First-principles data

GeTeSe in P1 was studied in r2SCAN+rVV10, where its modulus of rigidity equals 12.7 GPa, its E-modulus equals 31.7 GPa, its Poisson's coefficient ν equals 0.25, its mass per unit volume equals 5.13 g/cc, its bulk modulus equals 15.7 GPa and its universal anisotropy factor AU equals 4.0. As measured, GeTeSe (α) has a density of 5.6 g/cm³.
Within r2SCAN+rVV10, Ga2SbP in P-4m2 is found to have a modulus of rigidity of 43.5 GPa, an E-modulus of 108 GPa, a Poisson's coefficient ν of 0.24, a mass per unit volume of 5.05 g/cc, a bulk modulus of 69.2 GPa and a universal anisotropy factor AU of 0.38.
Nb2Mn3Ga in C2 was studied in DFT-r2SCAN, where its modulus of rigidity equals 96.0 GPa, its E-modulus equals 228 GPa, its Poisson's coefficient ν equals 0.19, its mass per unit volume equals 7.80 g/cc, its bulk modulus equals 122 GPa and its universal anisotropy factor AU equals 0.03.
Within r2SCAN+U, Ba7Ca2Mn3Cr2O20 in C2/m is found to have a modulus of rigidity of 47.5 GPa, an E-modulus of 122 GPa, a Poisson's coefficient ν of 0.29, a mass per unit volume of 5.36 g/cc, a bulk modulus of 95.0 GPa and a universal anisotropy factor AU of 0.28.
Within DFT-r2SCAN, Ti2Fe2Pt2GaAl in P-4m2 is found to have a modulus of rigidity of 76.9 GPa, an E-modulus of 201 GPa, a Poisson's coefficient ν of 0.31, a mass per unit volume of 10.3 g/cc, a bulk modulus of 176 GPa and a universal anisotropy factor AU of 0.80.
MgHf2Ag in P4mm was studied in DFT-r2SCAN, where its modulus of rigidity equals 52.1 GPa, its E-modulus equals 130 GPa, its Poisson's coefficient ν equals 0.25, its mass per unit volume equals 9.85 g/cc, its bulk modulus equals 86.9 GPa and its universal anisotropy factor AU equals 0.95.
Zr4Os2N in Fd-3m was studied in DFT-r2SCAN, where its modulus of rigidity equals 97.3 GPa, its E-modulus equals 252 GPa, its Poisson's coefficient ν equals 0.29, its mass per unit volume equals 10.6 g/cc, its bulk modulus equals 204 GPa and its universal anisotropy factor AU equals 0.01.
SrCa2Al4 in Immm was studied in DFT-r2SCAN, where its modulus of rigidity equals 27.3 GPa, its E-modulus equals 65.3 GPa, its Poisson's coefficient ν equals 0.20, its mass per unit volume equals 2.40 g/cc, its bulk modulus equals 29.6 GPa and its universal anisotropy factor AU equals 2.9.